Computed values

r²SCAN gives polar o-Hf0.5Zr0.5O2 with 3.12% of the cations replaced by Be and 1.56% of the O sites left vacant as compensation ((111) layer biaxially strained by 0%, one Zr16Hf15BeO63 quasirandom cell, no configurational averaging) (remark: not checked against measurements) a theoretical band-gap energy (counting any defect levels) of 4.32 eV.